We ran PBEsol+DMFT on Ge1 Ni1 P3 [No. 9] and found that its largest lasting moment of a d shell in the paramagnet is 0.060 μB and its largest instantaneous moment of a d shell is 1.014 μB.
When Cd substituting for Zn (Cd_Zn) in Au1 Ba1 Si1 Zn2 [No. 107] (1 in 10) is calculated with DFT (PBEsol), the density of states within about 0.4 eV of the Fermi level is 0.383 states/eV per atom.
We ran DFT-LDA on a neutral O vacancy (V_O) (site 1 of 2) in Mg1 O2 Zn1 [No. 21] (24-atom cell, from the pure elements) (remark: doubtful: it includes the strain energy of another functional's geometry) and found that its formation energy is 5.14 eV.
When a (0001) surface slab of Hf1 Si2 (about 11 Å thick, with Nb for the outermost Hf) is calculated with DFT (PBEsol), the mean distance to the nearest neighbour is 2.581 Å, the height between the outermost atoms is 8.951 Å and the distance from a replaced site to the nearest atom of the rest of the film is 2.558 Å.
We ran DFT (PBEsol) on a (101) surface slab of Ga1 Si1 Zr4 (about 8 Å thick (on the ordered crystal's own axes)) and found that its calculated band gap is 0.00 eV.
We ran r²SCAN+rVV10 on a neutral O vacancy (V_O) in Au1 Co1 O2 [No. 166] (28-atom cell, from the pure elements) and found that its formation energy is 3.30 eV.
We ran r2SCAN meta-GGA on Au1 S2 Sb1 [No. 2] and found that its lattice constant a is 5.844 Å, its lattice constant b is 6.542 Å, its lattice constant c is 6.619 Å, its density is 5.750 g/cm³, its mean distance to the nearest neighbour is 2.333 Å and its shortest distance between two atoms is 2.287 Å.
We ran mBEEF on Ge substituting for In in Gd4RhIn [F-43m] (1 in 4) and found that its density of states within about 0.4 eV of the Fermi level is 0.860 states/eV per atom, its spin polarisation near the Fermi level is 10.04 %, its net spin moment of the cell is 121.7 μB and its largest spin moment on one atom is 7.171 μB.
We ran PET-OMat-S (machine-learned potential) on Mn1 Se1(11-20) [No. 194] (3.8 Å film) (remark: not the ground state) and found that its surface energy is 0.17 J/m².
We ran GW (G₀W₀@r²SCAN) on a neutral Se-on-Te antisite defect (Se_Te) (site 1 of 2) in Se3 Te1 W2 [No. 156] (36-atom cell) and found that its calculated widest gap near the Fermi level is 1.057 eV and its calculated gap between filled and empty levels is 1.057 eV.
When Cd substituting for Zn (Cd_Zn) (next to 1 Ni and 2 Zn) in La2 Ni1 Zn3 [No. 25] (1 in 12) is calculated with BEEF-vdW, the density of states within about 0.4 eV of the Fermi level is 0.872 states/eV per atom.
When a neutral Cd vacancy (V_Cd) (next to 3 S and 1 Te) in Cd3 Mg3 S1 Te5 [No. 156] (48-atom cell) is calculated with r2SCAN meta-GGA (remark: doubtful: the moment doesn't fit the electron count, so bands are partly filled on this k-mesh), the net spin moment of the cell is 1.556 μB and the largest spin moment on one atom is 0.430 μB.
When Br substituting for Te in Ag2ZnGeTe4 [I-42m] (1 in 16) is calculated with r2SCAN meta-GGA, the density of states within about 0.4 eV of the Fermi level is 0.275 states/eV per atom.
We ran r²SCAN+D3(BJ) on a neutral Bi vacancy (site 1 of 3) in Sc2Bi3SbTe9 [P1] (30-atom cell, from the pure elements) and found that its formation energy is 2.07 eV.
When Mg4 Mn1 S1 Te4(100) [No. 82] (4.9 Å film) is calculated with r2SCAN meta-GGA, the magnetic moment is 0.50 μB per atom.
We ran BEEF-vdW on an isolated sheet of Bi2 F8 Ni1 [No. 12] (2 layers) (remark: not the ground state) and found that its magnetic moment is 0.18 μB per atom.
When the (10-10) surface of Y2Ni3Cu [P63/mmc] (8.8 Å film) is calculated with r²SCAN+rVV10, the density of states within about 0.2 eV of the Fermi level is 0.684 states/eV per atom.
We ran HSE06 hybrid DFT on Cd substituting for Ga (Cd_Ga) (site 4 of 6) in a sheet of Ga3 S2 Se1 (1 in 18) (remark: doubtful) and found that its ionization energy is 6.38 eV.
When O6 Sr1 W2(010) [No. 12] (13.2 Å film) is calculated with HSE06 hybrid DFT, the calculated smallest direct gap is 2.736 eV.
When Nb [No. 227] is calculated with r²SCAN+SOC, the density of states within about 0.4 eV of the Fermi level is 1.007 states/eV per atom.
When Ge substituting for C (site 3 of 3) in Y4C5 [Pbam] (1 in 20) is calculated with DFT (PBEsol), the density of states within about 0.4 eV of the Fermi level is 0.323 states/eV per atom.
When Al3 Ca2 Pd1(10-10) [No. 194] (14.5 Å film) is calculated with vdW-DF3-opt2, the work function is 3.15 eV.
We ran DFT (PBEsol) on Mg2 Pb3 S1 Se3 Te1 [No. 44] and found that its onset of strong absorption (10 per μm) is 1.585 eV, its reflectance at 589 nm is 50.67 %, its refractive index at 589 nm is 5.269, its extinction coefficient at 589 nm is 1.851, its refractive index at 193 nm is 1.589 and its extinction coefficient at 193 nm is 1.983.
When K1 Mn1 Sb1(100) [No. 129] (6.8 Å film) is calculated with r2SCAN meta-GGA (remark: not the ground state), the density of states within about 0.2 eV of the Fermi level is 0.430 states/eV per atom, the spin polarisation near the Fermi level is 56.91 % and the largest spin moment on one atom is 3.634 μB.
When In1 Ir2 Mg1 [No. 123] is calculated with BEEF-vdW, the density of states within about 0.4 eV of the Fermi level is 0.352 states/eV per atom.
We ran HSE12 on the (10-11) surface of LaYO3 [P6/mmm] (4.0 Å film) and found that its calculated smallest direct gap is 4.113 eV.
When B substituting for Te in TeO3 [R-3c] (1 in 8) is calculated with DFT-LDA, the net spin moment of the cell is 0.999 μB and the largest spin moment on one atom is 0.368 μB.
We ran Stillinger-Weber (force field) on Cd3 S1 Te3 Zn1(11-20) [No. 160] (11.0 Å film) and found that its surface energy is 0.63 J/m².
We ran r²SCAN+SOC on the (10-10) surface of Ca3Pt2In3 [P-62m] (12.7 Å film) (remark: doubtful) and found that its density of states within about 0.2 eV of the Fermi level is 0.527 states/eV per atom.
We ran MACE-MPA-0 (machine-learned potential) on P1 Rb1 Zn1 [No. 187] (remark: without LO-TO splitting) and found that its highest zone-center phonon is 271 cm⁻¹.
When S1 Sb2 Se3 [No. 8] is calculated with rVV10, the formation energy is -0.24 eV per atom.
We ran rev-vdW-DF2 on Nb1 Pd12 Sb2 Zr1 [No. 139] and found that its density of states within about 0.4 eV of the Fermi level is 0.509 states/eV per atom.